DFT results

* BaAlAu2Ga [No. 119]: PBEsol in-plane ρλ product 9.440 10⁻¹⁶ Ω m², ρ0λ along c 24.00 10⁻¹⁶ Ω m², VRH Poisson's ratio 0.361, longitudinal wave velocity of the polycrystalline aggregate 3.261 km/s, transverse sound velocity vt of the polycrystalline aggregate 1.519 km/s, ΘD (elastic) 180.8 K
* TaMoPt4 [No. 47]: PBEsol minimum optical phonon frequency ω_min at the Γ point (imaginary modes negative) 78.70 cm⁻¹